gaseous InCl2(NC4H8), name: dichloro(pyrrolidino)indium; G0W0@ωB97X-D3(BJ)//ωB97X-D3(BJ) (remark: not checked against measurements); electron binding energy of occupied level 26, numbered downward from the highest with degenerate levels taken together: 28.3 eV